Computed values

Compound  Space group  Theory  Result
Na₅ReO₆  C2/m, No. 12  r2SCAN shifted to the HSE06 gap  refractive index at long wavelengths 2.00; electronic permittivity 3.98; refractive index at 589 nm 2.09; birefringence at long wavelengths 0.028; birefringence at 589 nm 0.031; Abbe number 14
Pt₂S₃  R3̄m, No. 166  r2SCAN+rVV10  volume 18.0 Å³ per atom